First-principles data

Task: estimate the r2SCAN+rVV10 with HSE06 band edges result for interstitial S in AlPS4 (P-42c).
Answer: unpaired electrons (charge +1) 1, unpaired electrons (charge 0) 0.00 and unpaired electrons (charge -2) 0.00

Q: What does r2SCAN with HSE06 band edges give for a N-on-S substitution in Cu2CdGeSeS3 (Cm) (site 2a at 0.89 0 0.75)?
A: The unpaired electrons (charge 0) is 1 and the unpaired electrons (charge -1) is 0.00.